First-principles data

Task: estimate the PET-OMat-S (machine-learned potential) result for cubic perovskite LaAlO3 (remark: without LO-TO splitting).
Answer: highest phonon wavenumber at q = 0 (without LO–TO splitting) 645 cm^-1

Q: What does PBEsol give for monoclinic Co3Ni2Si10 (space group C2/m, no. 12) (-3% equibiaxial strain in (001))?
A: The first-shell Co bond distance (max.) is 2.300 Å and the (001) out-of-plane strain is 2.978 %.

Q: What does HSE06@PBE give for In4GaAlN6 (space group Cm) (-2% uniaxial strain along [001])?
A: The calculated Eg (direct) is 1.430 eV.

Q: What does PET-MAD-S 1.6 (machine-learned potential) give for Cs2PtCl3F3 (space group Fmm2)?
A: The E_form is -1.95 eV/atom.

Task: estimate the PBE result for rhombohedral CuGaTi2O6 (space group R3, no. 146) (ε_[1-100] = +1.6%, uniaxial) (remark: doubtful).
Answer: hole effective mass mh* harmonically averaged over directions 4.956 mₑ

Q: What does rev-vdW-DF2 give for monoclinic ordered SnS0.25Se0.5Te0.25 (space group Pm, no. 6)?
A: The density is 5.850 g/cc, the average nearest-neighbor distance ⟨dNN⟩ is 2.765 Å, the lattice parameter along the a axis is 4.582 Å, the b-axis lattice constant is 4.215 Å, the unit-cell parameter c is 11.65 Å and the conventional unit cell angle β is 90.00 deg.

Task: estimate the MACE-MPA-0 (machine-learned potential) result for orthorhombic FeCo3 (space group Cmmm, no. 65) (ε_[001] = +1.5%, uniaxial).
Answer: mean atomic volume 11.3 Å³/atom

Q: What does PBE give for tetragonal Ba2HfPbO6 (space group P4/mmm, no. 123)?
A: The mean atomic volume is 15.6 Å³/atom.